Calculated properties

r²SCAN with HSE06 band edges predicts that Zn on Cu's site in CuZn2AlSe4 (I-42m) (in the growth that favours it most) has a formation energy with the Fermi level at midgap of 0.45 eV.

r²SCAN+rVV10 gives a random alloy of CdTe0.486S0.514 (F-43m) a formation energy per atom of -0.63 eV per atom.

r²SCAN+rVV10 gives monoclinic NaAg2TcBr8 (P2/m, no. 10) a net magnetic moment of the monolayer of 2 μB per formula unit, a layer thickness between outermost atomic planes of 3.24 angstrom, a monolayer strain on release from the crystal of 0.0 %, an interlayer distance in the bulk crystal of 6.01 angstrom and a shortest interatomic distance between layers of 3.45 angstrom.

r²SCAN with HSE06 band edges predicts that Al vacancy in LaAlO3 (Cmcm) (site 4c at 0 0.41 0.25) has a zero-phonon line for electron capture in charge state -2 of 3.70 eV, a relaxation energy for electron capture in charge state -2 of 1.29 eV, a mean energy of the phonons coupled to electron capture by a center of charge -2 of 57 meV, a Huang–Rhys factor (lower bound) for electron capture in the -2 charge state of 22.7, a classical activation energy for non-radiative electron capture by a centre of charge -2 of 1.12 eV and a vertical emission energy for radiative electron capture by the -2 state of 2.41 eV.

PBE0 gives La-site Sr neighboring an O vacancy defect (Sr_La–Vac_O) in hexagonal lanthanum oxide a (1+/0) level relative to the valence band maximum of 4.24 eV, a (0/1−) level relative to the valence band maximum of 4.73 eV and a (1−/3−) level relative to the valence band maximum of 5.58 eV.

r2SCAN gives the orthorhombic W3MnB4 (001) surface (Pmm2, no. 25) (top layer B, then W) a workfunction of 4.85 eV.

r²SCAN with HSE06 band edges gives Ga-site Fe (Fe_Ga) in monoclinic GaAl2N3 (Cc, no. 9) a (2+/1+) level relative to the valence band maximum of 0.33 eV, a (2+/1+) level's depth below the conduction band minimum of 4.24 eV, a (1+/0) level relative to the valence band maximum of 0.89 eV, a (1+/0) level's depth below the conduction band minimum of 3.68 eV, a (0/1−) level relative to the valence band maximum of 3.61 eV and a (0/1−) level's depth below the conduction band minimum of 0.96 eV.

r²SCAN+rVV10 gives the orthorhombic K3OCl (010) surface (Pnma, no. 62) (top layer K, then O, from the bulk band edges) an EA of 1.03 eV.